First-principles data

Task: estimate the VASP (PBE) result for a 10 µm thick 3C-GaN layer doped at 2 × 10¹⁵ cm⁻³.
Answer: breakdown voltage 1030 V, log10 of the tunnelling current at breakdown -6.22 A/cm², electrons' drift velocity at breakdown 1.30 10⁷ cm/s and holes' ionisation threshold 2.93 eV

Q: What does VASP (mBJ) give for 10 µm of 2H-C, doped to 5e15 cm⁻³?
A: The breakdown voltage is 2450 V, the field at which electrons ionise 10⁴ times per cm is 6.21 MV/cm and the holes' ionisation threshold is 7.21 eV.

Task: estimate the VASP (PBE) result for a GaP region 1.5 µm thick with a doping level of 5 × 10¹⁵ cm⁻³.
Answer: breakdown voltage 58.2 V, electrons' ionisation threshold 2.74 eV and electrons' drift velocity at breakdown 0.729 10⁷ cm/s

Q: What does VASP (PBE) give for 20 µm of 2H-AlGaN2, doped to 2.4e16 cm⁻³?
A: The breakdown voltage is 1220 V, the peak field at breakdown is 3.49 MV/cm, the log10 of the tunnelling current at breakdown is -3.83 A/cm² and the holes' ionisation threshold is 4.01 eV.

Task: estimate the VASP (mBJ) result for ZB-SiC of thickness 10 µm with 1 × 10¹⁶ dopants per cm³.
Answer: breakdown voltage 619 V, electrons' drift velocity at breakdown 1.28 10⁷ cm/s and holes' ionisation threshold 3.68 eV